Calculated properties

Within rev-vdW-DF2, an adlayer of RuCp on Ru(10-15) (cell cross-section 1.69 nm^2) is found to have a work function of the adsorbate-covered surface at 0.6 per nm² of 4.44 eV, a mean net charge per adsorbate from Bader analysis, coverage 0.6 per nm² of 0.10 e, a work function of the adsorbate-covered surface at 1.2 per nm² of 4.17 eV, a mean net charge per adsorbate from Bader analysis, coverage 1.2 per nm² of 0.04 e, a work function of the adsorbate-covered surface at 1.8 per nm² of 3.97 eV and a mean net charge per adsorbate from Bader analysis, coverage 1.8 per nm² of 0.02 e.

A free-standing 1.86 nm thick (111) film of NiSi2 (Fm-3m) (18 atomic layers, both faces Si-terminated and cut 0.78 Å above the next Ni layer) was studied in RPBE on rescaled r2SCAN geometries (remark: this method missed its lab check on elements' work functions), where its workfunction ϕ equals 4.50 eV.

Within rev-vdW-DF2, a layer of adsorbed OH on Si-terminated ZrSi2(021) (lattice parameters c < a < b) (cell cross-section 0.92 nm^2) is found to have a work function of the adsorbate-covered surface at 1.1 per nm² of 4.62 eV, a mean net charge per adsorbate from Bader analysis, coverage 1.1 per nm² of -0.80 e, a work function of the adsorbate-covered surface at 4.4 per nm² of 3.82 eV and a mean net charge per adsorbate from Bader analysis, coverage 4.4 per nm² of -0.81 e.

A free-standing 1.9 nm thick (110) film of RuAl (Pm-3m) (9 atomic layers thick, top surface covered by an ordered hydrogen overlayer at 7.9 atoms nm⁻²) was studied in RPBE on rescaled r2SCAN geometries (remark: this method missed its lab check on elements' work functions), where its WF (avg. of top and bottom faces) equals 4.69 eV.

Within rev-vdW-DF2, an adlayer of NO on Mo(321) (1.11 nm² cell) is found to have a work function of the adsorbate-covered surface at 5.4 per nm² of 5.52 eV, a mean net charge per adsorbate from Bader analysis, coverage 5.4 per nm² of -1.31 e, a work function of the adsorbate-covered surface at 9.0 per nm² of 6.32 eV, a mean net charge per adsorbate from Bader analysis, coverage 9.0 per nm² of -1.19 e, a work function of the adsorbate-covered surface at 10.8 per nm² of 6.62 eV and a mean net charge per adsorbate from Bader analysis, coverage 10.8 per nm² of -1.13 e.

bare cubic TaN(100) (0.77 nm^2 surface supercell) was studied in r2SCAN+rVV10, where its vacuum level relative to the Fermi level equals 3.12 eV.

initially bare CoSi2(111), ending in a Si-Co-Si trilayer, after adsorbing 3.6 H per nm² (1.10 nm^2 surface supercell) was studied in RPBE//r2SCAN+rVV10, where its vacuum level relative to the Fermi level equals 4.74 eV and its change in surface work function compared with the surface before modification equals -0.31 eV.

Within rev-vdW-DF2, an adlayer of CHC on Co(0001) (0.85 nm² cell) is found to have a work function of the adsorbate-covered surface at 8.2 per nm² of 3.94 eV and a mean net charge per adsorbate from Bader analysis, coverage 8.2 per nm² of -0.66 e.

Within PBEsol on rescaled r2SCAN geometries, a free-standing 1.26 nm diameter [001] nanowire of NiSi (Pnma) (58 atoms/cell, cell formula Ni29Si29) (remark: this method missed its lab check on elements' work functions; partly reconstructed from the ideal cut) is found to have a workfunction ϕ of 4.61 eV.

Within PBEsol on rescaled r2SCAN geometries, a free-standing 1.22 nm diameter [111] nanowire of Ir (Fm-3m) (55 atoms per period) (remark: this method missed its lab check on elements' work functions) is found to have a workfunction ϕ of 5.05 eV.

pseudomorphic Nb/TiC(100) with a clean substrate surface (3-layer film) was studied in r2SCAN+rVV10, where its vacuum level relative to the Fermi level equals 4.08 eV, its closest film–substrate contact to C, first film layer equals 2.14 Å, its net atomic charge from Bader analysis, per first-layer atom equals 0.35 e, its magnitude of the Hirshfeld spin moment per top-layer atom equals 0.00 μB and its top-layer d-band center, εd − EF equals 0.77 eV.

Within r2SCAN+rVV10, pseudomorphic titanium on aluminum (100) (2-layer film) is found to have a vacuum level relative to the Fermi level of 4.06 eV, a closest film–substrate contact to Al, first film layer of 2.88 Å, a magnitude of the Hirshfeld spin moment per top-layer atom of 1.28 μB and a top-layer d-band center, εd − EF of 1.23 eV.

Within rev-vdW-DF2//r2SCAN+rVV10, initially unpassivated copper (111) surface with oxygen adsorbed to an areal density of 27.3 atoms/nm² (0.66 nm^2 surface supercell) (remark: a rebuilt layer, which a real surface needn't reach; its electronic state is in doubt; r2SCAN+rVV10 missed its lab check on level shifts) is found to have a vacuum level relative to the Fermi level of 5.68 eV and a change in surface work function compared with the surface before modification of 0.62 eV.

the SiH3* adlayer on C49-TiSi2(021) (Si termination, a < c < b) (cell cross-section 1.36 nm^2) was studied in rev-vdW-DF2 (remark: the surface itself rearranges), where its work function of the adsorbate-covered surface at 8.1 per nm² equals 4.68 eV and its mean net charge per adsorbate from Bader analysis, coverage 8.1 per nm² equals -0.09 e.

A free-standing 0.59 nm thick (001) film of NbAs (I41md) (thickness: 4 atomic layers, termination: asymmetric (Nb on top), adsorbate: F (ordered, top side only), coverage: 8.3 atoms/nm²) was studied in PBEsol on rescaled r2SCAN geometries (remark: this method missed its lab check on elements' work functions), where its WF (avg. of top and bottom faces) equals 5.30 eV.

a coherently strained V film on bare cubic TaN(100) (2-layer film) was studied in r2SCAN+rVV10 (remark: a soft, vacancy-free slab, unlike the real crystal; the slab's layers can slide, which moves energies by 0.2 eV), where its vacuum level relative to the Fermi level equals 3.77 eV, its closest film–substrate contact to N, first film layer equals 2.05 Å, its net atomic charge from Bader analysis, per first-layer atom equals 0.27 e, its magnitude of the Hirshfeld spin moment per top-layer atom equals 1.09 μB and its top-layer d-band center, εd − EF equals 0.73 eV.

Within rev-vdW-DF2, O/β-Mo2N(001) (atomic adlayer, Mo/N-terminated substrate) (cell cross-section 1.08 nm^2) is found to have a work function of the adsorbate-covered surface at 14.8 per nm² of 6.82 eV, a mean net charge per adsorbate from Bader analysis, coverage 14.8 per nm² of -0.85 e, a work function of the adsorbate-covered surface at 16.7 per nm² of 7.18 eV and a mean net charge per adsorbate from Bader analysis, coverage 16.7 per nm² of -0.82 e.

Within r2SCAN+rVV10, pseudomorphic tungsten on gold (110) (1 ML coverage) is found to have a vacuum level relative to the Fermi level of 4.73 eV, a closest film–substrate contact to Au, first film layer of 2.69 Å, a net atomic charge from Bader analysis, per first-layer atom of 0.73 e, a magnitude of the Hirshfeld spin moment per top-layer atom of 0.80 μB and a top-layer d-band center, εd − EF of -0.35 eV.

initially bare W(110), after adsorbing 7.1 O per nm² (0.85 nm² cell) was studied in r2SCAN+rVV10 (remark: this method missed its lab check on level shifts), where its vacuum level relative to the Fermi level equals 5.14 eV and its change in surface work function compared with the surface before modification equals 0.20 eV.

Within rev-vdW-DF2, an adlayer of atomic C on Si-terminated hexagonal MoSi2(10-11) (1.07 nm² cell) (remark: the surface itself rearranges) is found to have a work function of the adsorbate-covered surface at 3.7 per nm² of 4.62 eV, a mean net charge per adsorbate from Bader analysis, coverage 3.7 per nm² of -2.28 e, a work function of the adsorbate-covered surface at 5.6 per nm² of 4.95 eV, a mean net charge per adsorbate from Bader analysis, coverage 5.6 per nm² of -2.28 e, a work function of the adsorbate-covered surface at 7.5 per nm² of 4.60 eV and a mean net charge per adsorbate from Bader analysis, coverage 7.5 per nm² of -2.19 e.

an overlayer of SiCl on Si-terminated MnP-type RhSi(011) (axes b < a < c) (cell cross-section 1.58 nm^2) was studied in rev-vdW-DF2, where its work function of the adsorbate-covered surface at 12.6 per nm² equals 5.71 eV and its mean net charge per adsorbate from Bader analysis, coverage 12.6 per nm² equals 0.19 e.

A free-standing 0.95 nm diameter [100] nanowire of RhAl (Pm-3m) (16 atoms/cell, cell formula Al8Rh8) was studied in PBEsol on rescaled r2SCAN geometries (remark: this method missed its lab check on elements' work functions), where its workfunction ϕ equals 4.42 eV.

an adlayer of SiH on Pt(111) (1.29 nm² cell) was studied in rev-vdW-DF2, where its work function of the adsorbate-covered surface at 5.4 per nm² equals 4.73 eV and its mean net charge per adsorbate from Bader analysis, coverage 5.4 per nm² equals 1.34 e.

atomic fluorine adsorbed as a layer on Hf/N-terminated HfN(100) (cell cross-section 1.03 nm^2) was studied in rev-vdW-DF2 (remark: the surface itself rearranges; the program warned about an electronic state), where its work function of the adsorbate-covered surface at 13.6 per nm² equals 6.62 eV, its mean net charge per adsorbate from Bader analysis, coverage 13.6 per nm² equals -0.68 e, its work function of the adsorbate-covered surface at 15.6 per nm² equals 6.49 eV and its mean net charge per adsorbate from Bader analysis, coverage 15.6 per nm² equals -0.68 e.

Within r2SCAN+rVV10, one Pt atom on free-standing graphene with a divacancy whose 4 rim atoms are alternately substituted by N and O (adsorption site, 70-atom periodic sheet) is found to have a Φ (atom side) of 4.14 eV.

Within RPBE on rescaled r2SCAN geometries, a free-standing 0.71 nm thick (111) film of Al3Sc (Pm-3m) (3 monolayers) (remark: this method missed its lab check on elements' work functions) is found to have a workfunction ϕ of 4.08 eV.

Within r2SCAN+rVV10, pseudomorphic Fe/ZrN(100) with a clean substrate surface (3-layer film) is found to have a vacuum level relative to the Fermi level of 4.08 eV, a closest film–substrate contact to N, first film layer of 1.98 Å, a net atomic charge from Bader analysis, per first-layer atom of -0.05 e, a magnitude of the Hirshfeld spin moment per top-layer atom of 3.21 μB and a top-layer d-band center, εd − EF of -1.15 eV.

an adlayer of dmap on Ni-terminated δ-Ni2Si(100) (axes b < a < c) (1.05 nm² cell, dmap: 1-dimethylamino-2-propoxide) was studied in rev-vdW-DF2, where its work function of the adsorbate-covered surface at 3.8 per nm² equals 3.43 eV and its mean net charge per adsorbate from Bader analysis, coverage 3.8 per nm² equals -0.70 e.

pseudomorphic Co on Ir(100) (1 monolayer) was studied in r2SCAN+rVV10, where its vacuum level relative to the Fermi level equals 4.20 eV, its closest film–substrate contact to Ir, first film layer equals 2.57 Å, its net atomic charge from Bader analysis, per first-layer atom equals 0.31 e, its magnitude of the Hirshfeld spin moment per top-layer atom equals 2.13 μB and its top-layer d-band center, εd − EF equals -1.80 eV.

Within PBEsol on rescaled r2SCAN geometries, a free-standing 1.87 nm thick (110) film of Ta (Im-3m) (8 monolayers) (remark: this method missed its lab check on elements' work functions) is found to have a workfunction ϕ of 4.83 eV.

pseudomorphic Ta/TiN(100) with a clean substrate surface (3-layer film) was studied in r2SCAN+rVV10, where its vacuum level relative to the Fermi level equals 4.59 eV, its closest film–substrate contact to N, first film layer equals 2.09 Å, its magnitude of the Hirshfeld spin moment per top-layer atom equals 0.00 μB and its top-layer d-band center, εd − EF equals 0.86 eV.

NiAl(110) + 13.0 H/nm² (adsorbed on the bare surface) (0.92 nm^2 surface supercell) was studied in RPBE//r2SCAN+rVV10 (remark: r2SCAN+rVV10 missed its lab check on level shifts), where its vacuum level relative to the Fermi level equals 4.31 eV and its change in surface work function compared with the surface before modification equals -0.31 eV.